{"formula": "platinum nickel silicide (PtNi3Si4)", "sg": "No. 6", "case": "(001)-plane biaxial strain: -2.4%, cell clamped out of plane", "xc": "DFT (PBEsol)", "strain-induced change in total energy [meV per atom]": 21.78, "mean biaxial stress (tension positive) [GPa]": -12.03}
{"formula": "ordered W0.5Mo0.5O3", "sg": "No. 51", "case": "applied [100]–[001] shear of +1.2%", "xc": "PET-OMat-S (machine-learned potential)", "strain-induced change in total energy [meV per atom]": 0.375, "shearing stress [GPa]": 0.670}
{"formula": "Au-Cu-Sn compound AuCuSn2", "sg": "No. 164", "case": "under uniaxial strain of -3% in the [0001] direction", "xc": "PET-OMAD-S (machine-learned potential)", "strain-induced change in total energy [meV per atom]": 6.735, "uniaxial normal stress (compression negative) [GPa]": -3.925}
{"formula": "palladium nickel platinum germanide (Pd2NiPtGe4)", "sg": "No. 6", "case": "+1.5% biaxial strain parallel to (100)", "xc": "SevenNet-l3i5 (machine-learned potential)", "strain-induced change in total energy [meV per atom]": 2.387, "mean biaxial stress (tension positive) [GPa]": 1.610}
{"formula": "ZnSiO3 (zinc metasilicate)", "sg": "No. 44", "case": "(100)-plane biaxial strain: +2.4%, cell clamped out of plane", "xc": "rigid-ion Morse (force field)", "strain-induced change in total energy [meV per atom]": 13.47, "mean biaxial stress (tension positive) [GPa]": 9.104}
{"formula": "lanthanum yttrium copper antimonide (LaYCu2Sb4)", "sg": "No. 99", "case": "+2.4% biaxial strain parallel to (110)", "xc": "r²SCAN+rVV10", "remark": "doubtful", "strain-induced change in total energy [meV per atom]": 12.54}
{"formula": "Cu-Ga-Al compound CuGaAl", "sg": "No. 69", "case": "-1.5% biaxial strain parallel to (001)", "xc": "SevenNet-l3i5 (machine-learned potential)", "remark": "doubtful: it relaxed to a cell whose proportions differ from the given one's by over 8%", "strain-induced change in total energy [meV per atom]": 2.562, "mean biaxial stress (tension positive) [GPa]": -1.850}
{"formula": "K2MoCl6 (potassium hexachloromolybdate(IV))", "sg": "No. 225", "case": "(111)-plane biaxial strain: +2.25%, cell clamped out of plane", "xc": "PET-OMat-S (machine-learned potential)", "strain-induced change in total energy [meV per atom]": 2.268, "mean biaxial stress (tension positive) [GPa]": 0.538}